Computed values

According to rev-vdW-DF2, a single Ta atom adsorbed on the bare (001) surface of W<sub>2</sub>N in the tetragonal β-Mo<sub>2</sub>N structure (remark: the same calculation in r2SCAN+rVV10 missed its lab check on barriers; the adatom is metastable, as it's lower once it enters or rearranges the surface; it may sink or react before it hops; the surface is metastable, as it has a lower form) has a hopping diffusion barrier in the easiest direction of 1.180 eV.

According to DFT (PBEsol), isolated Cu_ad on pseudomorphic Cu_2ML/Ru(0001) (remark: not checked against measurements; the added element's arrangement is assumed) has a hopping diffusion barrier in the easiest direction of 0.040 eV and a barrier for exchange with a surface atom of 0.452 eV.

At the RPBE level, Ir/Cu(100) (single adatom, 1.5% biaxial compression) (remark: not checked against measurements) shows a hopping diffusion barrier in the easiest direction of 1.059 eV and a barrier for exchange with a surface atom of 0.758 eV.

At the r2SCAN+rVV10 level, an isolated Cu adatom on Mo(110) whose top layer contains Si at a fraction of 1/4 (remark: not checked against measurements; the added element's arrangement is assumed) shows a hopping diffusion barrier in the easiest direction of 0.404 eV and a barrier for exchange with a surface atom of 0.799 eV.

At the DFT (PBEsol) level, a single Ru adatom on W(110) with Zr in a quarter of its top layer (remark: not checked against measurements; the added element's arrangement is assumed) shows a hopping diffusion barrier in the easiest direction of 1.813 eV.

At the DFT (PBEsol) level, an isolated Rh adatom on graphene (remark: the same calculation in r2SCAN+rVV10 missed its lab check on barriers) shows a hopping diffusion barrier in the easiest direction of 0.365 eV.

According to DFT (PBEsol), a single copper adatom on the (111) surface of iridium with quarter-monolayer oxygen coverage (remark: not checked against measurements; the added element's arrangement is assumed) has a hopping diffusion barrier in the easiest direction of 0.331 eV.

According to r2SCAN+rVV10, Ir_1 on Rh(110) (remark: this method missed its lab check on barriers; functionals disagree on its spin; the slab's magnetism may be an artefact) has a hopping diffusion barrier in the easiest direction of 0.772 eV, a hopping diffusion barrier in the second easiest direction of 1.857 eV and a barrier for exchange with a surface atom of 0.728 eV.

At the RPBE level, one Mo atom adsorbed on two Cu monolayers grown pseudomorphically on Co(0001) (remark: not checked against measurements; the added element's arrangement is assumed) shows a hopping diffusion barrier in the easiest direction of 0.011 eV.

At the r2SCAN+rVV10 level, a single adatom of Co on the Ta(110) substrate capped with one pseudomorphic Ru layer (remark: not checked against measurements; it's partly embedded in the top layer; functionals disagree on its spin; the slab's magnetism may be an artefact; the clean slab's structure differs between functionals; the added element's arrangement is assumed) shows a hopping diffusion barrier in the easiest direction of 0.595 eV.

At the DFT (PBEsol) level, a lone W adatom on an octahedrally coordinated (1T) HfS<sub>2</sub> monolayer (remark: the same calculation in r2SCAN+rVV10 missed its lab check on barriers) shows a hopping diffusion barrier in the easiest direction of 1.012 eV.

According to rev-vdW-DF2, a single Ti adatom on bare θ-TaN(0001), ending in Ta (remark: the same calculation in r2SCAN+rVV10 missed its lab check on barriers; the search for paths was incomplete) has a hopping diffusion barrier in the easiest direction of 0.192 eV.

According to rev-vdW-DF2, a single Al adatom on Si(100)-(2×1), with one Cl on each dimer atom (remark: the same calculation in r2SCAN+rVV10 missed its lab check on barriers; a lower site between the capping atoms may have been missed) has a hopping diffusion barrier in the easiest direction of 0.332 eV.

According to RPBE, a single Ru adatom on Ti(0001) under 1.5% of biaxial tension (remark: not checked against measurements) has a hopping diffusion barrier in the easiest direction of 0.252 eV.

According to DFT (PBEsol), Cu_1 on Al(110) (remark: the same calculation in r2SCAN+rVV10 missed its lab check on barriers; the adatom is metastable, as it's lower once it enters or rearranges the surface) has a hopping diffusion barrier in the easiest direction of 0.527 eV, a hopping diffusion barrier in the second easiest direction of 1.204 eV and a barrier for exchange with a surface atom of 0.446 eV.

According to rev-vdW-DF2, an isolated F atom adsorbed on the clean α-Al<sub>2</sub>O<sub>3</sub>(0001) surface (remark: the same calculation in r2SCAN+rVV10 missed its lab check on barriers) has a hopping diffusion barrier in the easiest direction of 2.531 eV.

At the r2SCAN+rVV10 level, a single Cu atom adsorbed on clean AlN(10-10) (remark: this method missed its lab check on barriers) shows a hopping diffusion barrier in the easiest direction of 0.566 eV and a hopping diffusion barrier in the second easiest direction of 1.267 eV.

At the rev-vdW-DF2 level, a single Al adatom on bare RuAl(110) (remark: the same calculation in r2SCAN+rVV10 missed its lab check on barriers) shows a hopping diffusion barrier in the easiest direction of 0.742 eV and a hopping diffusion barrier in the second easiest direction of 0.966 eV.

At the DFT (PBEsol) level, a single Al adatom on Pd(111) (remark: the same calculation in r2SCAN+rVV10 missed its lab check on barriers) shows a hopping diffusion barrier in the easiest direction of 0.175 eV.

At the r2SCAN+rVV10 level, a single Mo atom adsorbed on clean NiAl(110) (remark: this method missed its lab check on barriers; functionals disagree on its spin) shows a hopping diffusion barrier in the easiest direction of 0.308 eV and a hopping diffusion barrier in the second easiest direction of 0.389 eV.

According to DFT (PBEsol), a single Rh adatom on bare β-Si3N4(0001) (remark: the same calculation in r2SCAN+rVV10 missed its lab check on barriers; the surface is metastable, as it has a lower form) has a hopping diffusion barrier in the easiest direction of 2.365 eV.

At the RPBE level, a single Ta atom adsorbed on clean TiN(100) (remark: the same calculation in r2SCAN+rVV10 missed its lab check on barriers; the program warned about an electronic state) shows a hopping diffusion barrier in the easiest direction of 0.395 eV.

At the rev-vdW-DF2 level, a lone carbon adatom on otherwise adsorbate-free β-Mo<sub>2</sub>N(001) (remark: the same calculation in r2SCAN+rVV10 missed its lab check on barriers) shows a hopping diffusion barrier in the easiest direction of 2.558 eV.